formula, functional, remark, step-foot site energy referenced to the terrace [eV]
single Bi adatom at a square-microfacet (A-type) step on the Ru(0001) surface, r2SCAN+rVV10, the slab's magnetism may be an artefact, -1.002